Calculated properties

Q: What does PBEsol+D3(BJ) give for the (11-20) surface of ordered K2Se0.5Te0.5 [R-3m] (8.3 Å film)?
A: The E_vac − E_CBM is 2.07 eV.

Q: What does GGA-PBEsol give for the (11-20) surface of Ga2InAs2Sb [P3m1] (8.4 Å film)?
A: The E_vac − E_CBM is 3.98 eV.